Computed values

crystal, symmetry, case, method, remark, result
low-density non-crystalline InGaZnO4 (mass density 5.24 g/cm³), -, "In atom (neighbours O at 2.10, 2.15, 2.18, 2.27 and 2.33 Å; nearest metal Ga at 2.92 Å; 2.03 Å from the defect) at an O vacancy (charge +1; the missing O was bonded to 2 In and 1 Zn; nearest metals In at 2.0 Å, In at 2.0 Å, Zn at 2.2 Å, Zn at 3.1 Å and Ga at 3.1 Å)", LAK on r²SCAN geometries, a learned potential made the glass; this form is never the stable one in HSE06, site-projected s spin magnetisation (PAW sphere) 0.032 electrons; on-site p spin magnetisation within the PAW radius 0.030 electrons; d contribution to the atomic spin moment inside the PAW sphere 0.006 electrons
bare Mo(110) slab, -, "C atom (bonded to 3 C and Ru; one of 2 alike) of intact adsorbed tricarbonyl(2,3-dimethylbutadiene)ruthenium, surface concentration Γ = 0.89 nm⁻²", PBEsol ΔSCF on r²SCAN+rVV10 geometries, "its lab check passed, but had no case like this; at best metastable, as a reacted form is lower; a charge-transfer final state, so the main line may lie higher", "C 1s BE (vs. E_F, one-point calibration to experiment) 285.04 eV"
"the aqueous conversion of [Ti(C6H5O7)(OH)3]²⁻ (distorted octahedral, singlet, ligand bound by 1 alcohol O and 2 carboxyl O, protonated at carboxyl O) to [Ti(C6H5O7)(OH)3]²⁻ (octahedral, singlet, ligand bound by 1 alcohol OH and 2 carboxyl O, protonated at coordinated alcohol O)", -, "ligand, in any protonation state: citrate", PBE0-D3(BJ)/SMD//B3LYP-D4 with no outer waters, not checked against measurements, standard Gibbs free energy change at 25 °C 3.3 kJ/mol
bare Ru(0001) slab, -, "surface Ru atom (bonded to 9 Ru, and to C of the adsorbate; level with the adsorbate-free surface's top heavy atom; one of 3 alike) beside reacted HfCp2Me2 (split into C11H13Hf (on Ru) and CH3 (on Ru)), surface concentration Γ = 0.99 nm⁻²", r²SCAN+rVV10, other products may be lower, shortest Ru-Ru bond distance 2.57 Å; largest bonded Ru–Ru distance 2.75 Å; Ru–C bond length to the adsorbate 2.32 Å
SiO adsorbed on the Al/Ir-terminated IrAl(110) surface, -, -, r²SCAN+rVV10//rev-vdW-DF2, the same calculation in rev-vdW-DF2 missed its lab check on binding energies; a pose that displaces a surface atom is lower, "harmonic-oscillator adsorption free energy at 10 Pa, 200 °C -2.09 eV; harmonic-oscillator adsorption free energy at 10 Pa, 300 °C -1.85 eV; harmonic-oscillator adsorption free energy at 10 Pa, 400 °C -1.62 eV"
α-quartz SiO2, -, "B at the Si position neighboring As at the Si position, charge +1, spin 1/2, about C1 symmetry, nucleus: As with 4 O at 1.66 to 1.68 Å, part of the defect, 3.92 Å from the atom with the most spin", PBEsol on HSE06 geometries, "HSE06, which gave the structure, may spread the hole too far; the isotropic part lacks core polarization; in a test radical the isotropic part was over 25% off the all-electron value", A_iso(⁷⁵As) -9.33 MHz; axial hyperfine interaction parameter b for ⁷⁵As (where A∥ = a + 2b) -0.06 MHz
ZrSiO4, I41/amd, Ti at the Zr position, DD-RSH-CAM, this method missed its lab check on levels, "ZPL for capture of a valence-band hole (initial charge state -1) 4.06 eV; relaxation energy E_rel (hole capture, initial charge -1) 1.05 eV; mean phonon energy E_ph for capture of a hole by the -1 charge state 87 meV; Huang–Rhys factor S (lower bound, hole capture, q = -1) 12.2; classical activation energy for non-radiative capture of a hole by the defect with charge -1 2.15 eV; emission peak energy for radiative hole capture in charge state -1 3.01 eV"
the aqueous oxidation of the Ge-Si bond of Ge(OH)3-SiH3 (a cluster model of SiGe) by peracetic acid, -, "3 further explicit waters, etchant at 1 mol/L, multistep oxidation", ωB97M-V/SMD//B3LYP-D4, "this method missed its lab check; in ωB97M-V/SMD it lies below a neighboring minimum, so is no barrier from that side", free energy of the third transition state (Ge-Si bond breaking) with respect to the isolated reactants at 25 °C 69.5 kJ/mol
a free-standing (211) film of 5 cation layers cut from antipolar orthorhombic (Pbca) HfO2, -, "indexed on a 10.0 × 5.2 × 5.0 Å cell, at +1.5% biaxial strain, bare", r²SCAN+rVV10, not checked against measurements, "cation sublattice layer spacing L1–L2 (L1 at the surface, both faces averaged) 2.904 Å; cation sublattice layer spacing L2–L3 (L1 at the surface, both faces averaged) 2.900 Å"
a-GeS2, -, "reaction Ge-S + HF → Ge-F + H-S of one molecule with one Ge-S bond, breaking one 2.25 Å bond, chosen for its low saddle-point energy, between an attacked Ge with 4 S ligands and a leaving S linking 2 Ge at an angle of 104°", rev-vdW-DF2 on r²SCAN+rVV10 geometries, not checked against measurements; a learned potential made the glass; other bonds change too; includes a lasting rearrangement of the glass, reactant complex energy with respect to the isolated molecule and the empty glass -0.16 eV
the reaction SiH3OC(CH3)(CHC(CH3)(O))* → SiH2OC(CH3)(CHC(CH3)(O))* + H* on Co(0001), -, -, harmonic transition-state theory on r²SCAN+rVV10//rev-vdW-DF2, "the same calculation in rev-vdW-DF2 missed its lab check on barriers; a lower, chelated state may have been missed; the path may rise further; it probably has a faster way to split; only an estimate, as no saddle converged; further bonds break past the saddle", log10 of the rate constant of the forward reaction in s⁻¹ at 200 °C 9.2; log10 of the rate constant of the forward reaction in s⁻¹ at 300 °C 9.6; log10 of the rate constant of the forward reaction in s⁻¹ at 400 °C 10.0
"one Li atom on a free-standing 1H-WS2 sheet with a WS3 vacancy complex cut from the top side, three S neighbours of the missing W being absent", -, adsorbed from above, r²SCAN+rVV10, this method missed its lab check, height above the mid-plane of the sheet 1.83 Å